DFT results

orthorhombic Cd1 Cs1 Ho1 Te3 (Cmcm), tellurium vacancy, 8f site, fractional coordinates 0, 0.38, 0.54
functional: DD-RSH-CAM
remark: further charges may be stable; 4f levels left out
transition level above valence band (+2/0): 0.92 eV
transition level below conduction band (+2/0): 1.63 eV

monoclinic La1 O9 V3 (P2$_1$/m), interstitial lanthanum
functional: DFT-HSE06
transition level above valence band (+3/0): 2.84 eV
transition level below conduction band (+3/0): 1.36 eV

Ba2InNbO6 (Fm-3m), Ba vacancy
functional: r2SCAN with HSE06 band edges
remark: further charges may be stable
transition level above valence band (+2/-1): 0.50 eV
transition level below conduction band (+2/-1): 4.62 eV
transition level above valence band (-1/-2): 0.72 eV
transition level below conduction band (-1/-2): 4.40 eV

cubic polonium dioxide (PoO$_2$) (Fm-3m), zirconium substituting for polonium
functional: DFT-HSE06
remark: further charges may be stable
transition level above valence band (+4/+2): 0.64 eV
transition level below conduction band (+4/+2): 1.95 eV
transition level above valence band (+2/0): 1.10 eV
transition level below conduction band (+2/0): 1.48 eV